First-principles data

wurtzite Zn0.67Mg0.33O with La on 8.33% of the cation sites and compensating vacancies on 4.17% of the cation sites, stress-free, one quasi-random Zn26Mg16La4O48 cell by GGA-PBEsol (remark: not checked against measurements) => longitudinal sound speed along c at open circuit 5.79 km/s